DFT results

DFT-PBEsol predicts that a neutral H-site vacancy (V$_{H}$) in H6 Li4 Ru1 in R$\bar{3}$c (44-atom supercell) has a net spin magnetic moment per cell of 1 μB and a largest local magnetic moment (spin contribution) of 0.146 μB.
DFT-r2SCAN gives a neutral Pb antisite on the Br site (Pb$_{Br}$) (site 2 of 2) in Br6 Mn1 Na2 Pb1 in R3 (30-atom supercell) a net spin magnetic moment per cell of 16 μB and a largest local magnetic moment (spin contribution) of 4.599 μB.
AM05 predicts that a substitutional Se impurity at the N site (Se$_{N}$) (site 1 of 2) in orthorhombic MgSiN$_{2}$ in Pna2$_{1}$ (substituted fraction x = 1/16) has a net spin magnetic moment per cell of 1 μB and a largest local magnetic moment (spin contribution) of 0.062 μB.
mBEEF gives Mg substituting for P (site 2 of 5) in BeP2 in C2/c (1 in 32) a net spin magnetic moment per cell of 0.999 μB and a largest local magnetic moment (spin contribution) of 0.070 μB.
PBEsol+SOC predicts that a substitutional Cl impurity at the O site (Cl$_{O}$) in O6 Ru2 Sr1 in P$\bar{3}$1m (substituted fraction x = 1/18) has a net spin magnetic moment per cell of 1.016 μB, a largest local magnetic moment (spin contribution) of 0.571 μB and a largest orbital moment magnitude on any atom of 0.010 μB.
DFT-PBEsol gives a neutral Zn-site vacancy (V$_{Zn}$) (site 2 of 2) in Cd1 Mg3 S6 Zn2 in R3m (48-atom supercell) (remark: doubtful) a net spin magnetic moment per cell of 0.222 μB and a largest local magnetic moment (spin contribution) of 0.048 μB.
DFT-r2SCAN predicts that a substitutional Sc impurity at the Zn site (Sc$_{Zn}$) in pyrite-type ZnO$_{2}$ (substituted fraction x = 1/16) has a net spin magnetic moment per cell of 1 μB and a largest local magnetic moment (spin contribution) of 0.109 μB.
DFT-HSE06 gives a neutral As-site vacancy (V$_{As}$) (site 2 of 2) in Al2 As1 Sb1 in P3m1 (32-atom supercell) (remark: doubtful) a net spin magnetic moment per cell of 0.500 μB and a largest local magnetic moment (spin contribution) of 0.038 μB.
r²SCAN+rVV10 predicts that a substitutional B impurity at the Sn site (B$_{Sn}$) (site 1 of 2) in S2 Sn1 in R$\bar{3}$m (substituted fraction x = 1/12) has a net spin magnetic moment per cell of 1 μB and a largest local magnetic moment (spin contribution) of 0.381 μB.
DFT-r2SCAN gives a substitutional Ge impurity at the B site (Ge$_{B}$) in low-pressure Mg$_{3}$BN$_{3}$ (Ge doping level: 16.7%) a net spin magnetic moment per cell of 1 μB and a largest local magnetic moment (spin contribution) of 0.197 μB.
PBEsol+U gives a substitutional Au impurity at the Cu site (Au$_{Cu}$) in Cu2 Ge1 O4 in C2/c (substituted fraction x = 1/8) (remark: doubtful) a net spin magnetic moment per cell of 0.348 μB and a largest local magnetic moment (spin contribution) of 0.643 μB.
MS1 gives a neutral H interstitial in TlMnAlF6 in P312 (27-atom cell) a net spin magnetic moment per cell of 14 μB and a largest local magnetic moment (spin contribution) of 4.630 μB.